Calculated properties

r²SCAN on r²SCAN+rVV10 geometries predicts that a surface O atom (bonded to H and Al, and to Zr of the adsorbate; donating an H bond to O; level with the adsorbate-free surface's top heavy atom; one of 3 alike) beside intact adsorbed ZrCl4 on AlN(0001), with OH on three in four of the top Al atoms and H2O on the rest (coverage 1.00 per nm²) (remark: the slab has an unscreened polarization field; the surface is metastable, as it has a lower form; partly dissociated, with a bond stretched by over 18%; a bond of the surface opens) has a Bader charge on O in the ground state of -1.46 e, a Bader charge of O with the core hole (hole charge included) of -0.89 e and a difference between the highest and lowest initial-state O 1s shifts of like atoms of 0.26 eV.